Calculated properties

HSE06 run on fluorine interstitial defect in a-In-Ga-O, In/Ga = 3/1, mean over sites, Fermi level at the conduction band minimum, against ½F₂ (remark: a learned potential made the glass; not checked against measurements) finished: E_form, charge state -1 = -2.63 eV
HSE06 run on beta-Si3N4 [P63/m], Si on N's site next to interstitial H, charge +1, spin 1/2, on the N site with 3 Si at a mean 1.74 Å, about Cs symmetry (remark: this charge is never the stable one) finished: N↑ − N↓ summed over all H atoms = 0.00 electrons, N↑ − N↓ summed over all N atoms = 0.39 electrons, N↑ − N↓ summed over all Si atoms = 0.61 electrons
r2SCAN+rVV10 run on non-crystalline Al₂O₃ carrying 7.2 OH per nm² of surface, F atom (in ClF; bonded to Cl) of reacted ClF3 (split into ClFO (with O from the slab, with no bond to the surface) and 2 × F (on Al)), adsorbed at an areal density of 0.90/nm² (remark: one small patch, and a learned potential made the glass; the surface is metastable, as it has a lower form; other products may be lower) finished: r(F-Cl) = 1.69 Å, vertical distance above the highest heavy atom of the adsorbate-free surface = 1.5 Å
RPBE on rescaled r2SCAN geometries run on TiSi (titanium monosilicide) [Pnma, orthorhombic], freestanding 0.18 nm (010) film, 1 monolayer, 300 K, transport along [001] (remark: not checked against measurements; partly reconstructed from the ideal cut; functionals differ widely on its moments) finished: Sharvin conductance per width GSh/W at a Fermi-level offset of -0.2 eV = 1.12 G₀/nm, Sharvin conductance per width GSh/W at a Fermi-level offset of -0.1 eV = 0.537 G₀/nm, Sharvin conductance per width GSh/W at a Fermi-level offset of +0.1 eV = 0.636 G₀/nm, Sharvin conductance per width GSh/W at a Fermi-level offset of +0.2 eV = 1.24 G₀/nm
ωB97X-D3(BJ) run on gas-phase reaction between MoO₂Br₂ and atomic H yielding MoO₂Br and HBr by abstraction finished: entropy of the doublet transition state relative to the separated reactants at 298 K and 1 bar = -92.8 J/(mol K), zero-point energy correction to the activation enthalpy from separated reactants (doublet pathway) = 11.7 kJ mol⁻¹
rev-vdW-DF2 run on elementary step CH₃CHCH* → CH₃CCH* + H* at the Al/Sc-terminated (111) surface of Al₃Sc finished: C-H separation at the saddle point for the dissociating bond = 1.42 Å, magnitude of the TS imaginary frequency with the slab atoms held fixed = 755 cm-1, net charge on the adsorbate at the saddle point (Bader partitioning) = -1.89 e, ZPE difference between transition state and initial state = -0.14 eV
DD-RSH-CAM run on hafnon (hafnium orthosilicate), B-on-Si substitution finished: shortest B–O bond length, q = +3 = 1.32 Å, distance of the B atom from the lattice site, charge +3 = 0.56 Å, shortest B–O bond length, q = +2 = 1.38 Å, distance of the B atom from the lattice site, charge +2 = 0.52 Å, shortest B–O bond length, q = +1 = 1.38 Å, distance of the B atom from the lattice site, charge +1 = 0.51 Å
ωB97M(2)//PBE0-D3(BJ) run on the gas-phase reaction Hf(nBu)(NMe2)3 → HfH(NMe2)3 + C4H8, C4H8: 1-butene (remark: not checked against measurements) finished: ΔH‡_298K for a single step = 131.1 kJ mol⁻¹
HSE06 run on elemental silicon-I, substitutional Nb impurity, charge -1, spin 1, about Td symmetry, nucleus: Si with 3 Si at 2.34 Å and 1 Nb at 2.50 Å, 2.5 Å from the atom with the most spin, mean of 4 alike (remark: the isotropic part lacks core polarization) finished: ²⁹Si principal hyperfine coupling constant (smallest in magnitude) = 30.5 MHz, intermediate-magnitude principal value of the ²⁹Si hyperfine tensor = 30.5 MHz, largest-magnitude principal value of the ²⁹Si hyperfine tensor = 32.9 MHz
rev-vdW-DF2 run on an adlayer of N(CH3)2 on Al-terminated γ-TiAl(110), 1.37 nm² cell finished: work function at a coverage of 5.1 per nm² = 3.53 eV, mean Bader charge per adsorbate at 5.1 per nm² = -0.87 e, work function at a coverage of 5.8 per nm² = 3.56 eV, mean Bader charge per adsorbate at 5.8 per nm² = -0.85 e
LAK on r2SCAN geometries run on amorphous InGaZnO₄ generated with a cooling rate of 3 K/ps, Zn atom (bonded to 4 O; 2.57 Å from the defect) at interstitial H (charge -1; as a hydroxyl; nearest metals Ga at 2.4 Å, In at 2.5 Å, Zn at 2.6 Å, In at 2.6 Å and Ga at 3.5 Å) (remark: such values missed their lab check; a learned potential made the glass; metals trap two of the electrons, and in HSE06 such forms are almost never as stable as charge +1; includes a lasting rearrangement of the glass) finished: QCC C_Q for Zn-67 = 23.9 MHz
r2SCAN run on interstitial H in amorphous In-Ga-Zn oxide (In:Ga:Zn = 2:1:2), charge -1, as a hydroxyl whose O is bonded to Zn at 1.96 Å, Zn at 2.28 Å, In at 2.53 Å, with the next O 2.36 Å from H (remark: a learned potential made the glass; this method's wavenumbers just missed their lab check) finished: O-H stretching vibration wavenumber without anharmonic correction = 3643 cm-1, O-H bond length = 0.968 Å, H Bader charge = 0.52 e
rev-vdW-DF2 run on WOF₄/W(110) finished: ΔE_ZPE,ads = -0.01 eV, sum of net atomic Bader charges over the adsorbate = -1.52 e, work-function difference between the surface with and without the adsorbate, one adsorbate per 1.14 nm² = 0.81 eV, highest harmonic wavenumber of the adsorbate = 696 cm-1
ωB97M-V//ωB97X-D3(BJ) run on cleavage of the Sn(OH)–Cl bond in gas-phase SnCl(OH) (remark: not checked against measurements) finished: BDE(0 K) = 4.15 eV
a collision-limit estimate on ωB97M-V//PBE0-D3(BJ) with Lindemann falloff run on gas-phase reaction BH2OC(CH3)(CHC(CH3)(O)) → BHOC(CH3)(CHC(CH3)(O)) + H (remark: not checked against measurements) finished: log10(k_max / s⁻¹) at 300 °C in 100 Pa N₂, with k_max an upper bound on the rate constant = -5.9
r2SCAN+rVV10 run on freestanding (001)-oriented monoclinic HfO₂ (P21/c) thin film with a thickness of 6 cation layers, adsorbate density 4 H₂O/26 Å² on each face (remark: not checked against measurements; some molecules are loosely bound and turn easily; sensitive to the arrangement of H) finished: magnitude of the vacuum-level offset between the two faces = 0.01 eV, ΔIP vs. bare film (bulk VBM reference, mean of both surfaces) = -1.05 eV
ωB97M-V//PBE0-D3(BJ) run on gas-phase reaction AlH2(EtCp) → AlH + EtCpH, EtCpH: 1-ethylcyclopentadiene (remark: this method missed its lab check on main-group barriers; a bond opens before this saddle, over an unknown barrier) finished: activation enthalpy ΔH‡ at 298 K, one step = 210.9 kJ mol⁻¹
rev-vdW-DF2//r2SCAN+rVV10 run on bare In₀.₅Ga₀.₅P(110) surface, reaction AsH3(g) → AsH2* + H* (dissociative adsorption; AsH2 goes to the Ga atom and H to the P atom) at two bonded surface atoms (bare Ga and bare P), 1.36 nm² surface cell (remark: not checked against measurements; one random arrangement of the alloy) finished: adsorption energy of the reactant before it reacts (negative values mean binding) = -0.52 eV, energy of the product relative to the separated reactants = -0.85 eV
LDA run on 5-layer stack of BN in Ab Bc Cb Bc Cb stacking, site letters run upward through the stack, cations lowercase and anions uppercase (remark: not checked against measurements; the LDA lacks long-range dispersion) finished: interlayer binding energy per interface = 10.10 meV/Å^2
r2SCAN run on P21/c monoclinic Hf₀.₅Zr₀.₅O₂ with 6.25% Gd and 3.12% Ti cation-site substitution and 1.56% compensating O-site vacancies, zero stress, one Zr₁₅Hf₁₄Gd₂TiO₆₃ special quasirandom structure (SQS) (remark: not checked against measurements) finished: energy referenced to the polar Pca21 structure = -47.3 meV per formula unit
transition-state theory on rev-vdW-DF2//r2SCAN+rVV10 run on (100) surface of Si₀.₅Ge₀.₅ whose dimers each carry OH on silicon and H on germanium, on alternate sides of the row, etch step (*Ge)(*GeH)(*Si)Si(OH) + HBr(g) → (*Ge)(*GeH)(*Si)SiBr + H2O(g) (HBr replacing OH), Si site with initial bond lengths Si–O 1.66 Å, Si–Si 2.36 Å, Si–Ge 2.40 and 2.47 Å, cleavage of the 1.66 Å bond, 1.22 nm² surface cell (remark: r2SCAN+rVV10 missed its lab check on barriers; one random arrangement of the alloy) finished: decadic logarithm of the barrier-crossing frequency per vacant site in s⁻¹ from the gas at 1 Torr and 25 °C = -2.0, decadic logarithm of the barrier-crossing frequency per vacant site in s⁻¹ from the gas at 1 Torr and 250 °C = -0.3, decadic logarithm of the barrier-crossing frequency per vacant site in s⁻¹ from the gas at 1 Torr and 600 °C = 0.7, log₁₀[k(25 °C)/s⁻¹] for reaction from the adsorbed complex = 1.1, log₁₀[k(250 °C)/s⁻¹] for reaction from the adsorbed complex = 5.8, log₁₀[k(600 °C)/s⁻¹] for reaction from the adsorbed complex = 8.4
RPBE on rescaled r2SCAN geometries run on NiSi₂ (nickel disilicide) [Fm3̄m, cubic], freestanding 2.87 nm (100) film, 21-atomic-layer slab, Si termination on both surfaces, 300 K, current ∥ [011] (remark: not checked against measurements) finished: Sharvin conductance per width GSh/W at a Fermi-level offset of -0.2 eV = 20.6 G₀/nm, Sharvin conductance per width GSh/W at a Fermi-level offset of -0.1 eV = 21.4 G₀/nm, Sharvin conductance per width GSh/W at a Fermi-level offset of +0.1 eV = 25.2 G₀/nm, Sharvin conductance per width GSh/W at a Fermi-level offset of +0.2 eV = 25.6 G₀/nm
a collision-limit estimate on CCSD(T)//PBE0-D3(BJ) run on the gas-phase reaction AgH → Ag + H (remark: not checked against measurements) finished: log10 of an upper bound on the high-pressure rate constant in s⁻¹ at 200 °C = -10.3, log10 of an upper bound on the high-pressure rate constant in s⁻¹ at 300 °C = -5.9, log10 of an upper bound on the high-pressure rate constant in s⁻¹ at 400 °C = -2.8
CCSD(T)//ωB97X-D3(BJ) run on gas-phase dissociation W(NMe2) → W + NMe2 (remark: not checked against measurements; includes a large, rough spin-orbit shift; a ground state's spin is unsure) finished: BDE(0 K) = 3.57 eV